First-principles data

According to r²SCAN, Rh at the Σ11 (332)[1-10] STGB in bcc Mo (solute on the Mo site 2.5 Å away from the interface plane, boundary area of 0.93 nm² per solute atom) (remark: this method missed its lab check) has a ΔE<sub>seg</sub> (bulk Mo substitutional reference, negative = exothermic segregation) of -0.79 eV.